[hybrid DFT (HSE06)] O vacancy holding one H in amorphous Sn-Zn oxide (Sn:Zn = 2:1) (remark: a learned potential made the glass; not checked against measurements; in r2SCAN it would probably ionise first at some sites): site-to-site standard deviation of the minimum single-hop barrier from metal-bound H to a hydroxyl, q = +1 = 0.59 eV